Computed values

Compound, Symmetry, System, Method, Softest optical mode frequency at q = 0 (negative if unstable) [cm⁻¹]
PdPtCl6, R-3, -, GGA-PBEsol, 98.60
GeC (germanium carbide), "P4_2/mnm, No. 136", same cell size and shape as SiC, rev-vdW-DF2, -81.20